{"formula": "elementary step CH2CNCCH2* → CH2CNCCH* + H* at the Co/Si-terminated (110) surface of CoSi2", "xc": "harmonic transition-state theory on optB88-vdW//rev-vdW-DF2", "remark": "the same calculation in rev-vdW-DF2 missed its lab check on barriers", "log10 of the forward rate constant in s⁻¹ at 200 °C": 3.6, "log10 of the forward rate constant in s⁻¹ at 300 °C": 5.2, "log10 of the forward rate constant in s⁻¹ at 400 °C": 6.4, "log10 k_b (s⁻¹ per site, unit coverages) at 300 °C": 9.5}
{"formula": "aluminum substituting for silicon with added hydrogen close to the interface of SiO2 with the (0001) and (000-1) faces of 4H-SiC", "case": "at a depth of 0.6 Å in 4H-SiC, measured from interface 1 between its Si face (0001) and SiO2", "xc": "HSE06", "remark": "one site in one model; shallow levels aren't counted; its depth differs with its charge", "most stable charge state from the VBM to the CBM of 4H-SiC [e]": 0.00}
{"formula": "the reaction CO2* → CO* + O* on Si-terminated Mo3Si(110) precovered with 17.0 O per nm²", "case": "1.35 nm² cell", "xc": "harmonic transition-state theory on optB88-vdW//rev-vdW-DF2", "remark": "the same calculation in rev-vdW-DF2 missed its lab check on clean surfaces' barriers; the layer has a lower arrangement that the search missed; the surface itself rearranges; counts from the reactant's rearranged layer; the top may be too high, as its layer is in a higher form than the reactant's; the search may have missed a lower arrangement of the layer; may include a further rebuilding of the surface", "log₁₀ of the reaction probability per gas-surface collision at 300 °C, without blocking by the layer": -12.4}
{"formula": "the reaction CHCCO* → CHC* + CO* on Rh(100)", "xc": "RPBE//rev-vdW-DF2", "activation energy from the adsorbed reactant [eV]": 0.41}
{"formula": "the gas-phase oxidative addition TaHCp2 + CH4 → TaH2(CH3)Cp2", "xc": "ωB97X-D3(BJ)", "entropy change of the reaction at 298 K and 1 bar [J/(mol K)]": -167.0, "zero-point energy correction to the reaction enthalpy [kJ/mol]": 9.1}
{"formula": "MoOCl3F + HF → MoOCl2F2 + HCl (gas-phase protonolysis)", "xc": "ωB97X-D3(BJ)", "new Mo–F bond length in the first product [Å]": 1.84, "Mo–F Mayer bond order in the first product (new bond)": 0.92, "partial atomic charge (Hirshfeld) on Mo in product 1 [e]": 0.96, "r(H–Cl) for the bond formed in the second product [Å]": 1.28, "Mayer bond order of the second product's new hydrogen–chlorine bond": 0.99}
{"formula": "antiparallel bilayer of H-WTe2 on PtS2 in AbC CbC stacking", "case": "stacking listed bottom to top, anions in uppercase, layers strained to a common in-plane lattice constant", "xc": "HSE06-D3(BJ) on r²SCAN+rVV10 geometries", "remark": "not checked against measurements", "electrostatic potential offset between vacuum plateaus (top minus bottom) [mV]": 64.1}
{"formula": "SiO2(101) (α-cristobalite, 4.9 single silanols/nm²)", "case": "band of the bend of OH bonded to Si (mixed with the Si-O stretch of OH bonded to Si; motion of the slab's own bonds; the 5th highest in wavenumber of 6 such; one mode per cell) at the reacting site before the step Si-O-H* + HfCl4 → Si-O-HfCl3* + HCl (earlier: SiCl4 binds at O-H and loses Cl as HCl, then H2O replaces the grafted group's Cl with OH, releasing HCl (three times)), 1.6 nm² per periodic cell", "xc": "r²SCAN+rVV10", "proportion of the band due to the named motion [%]": 50}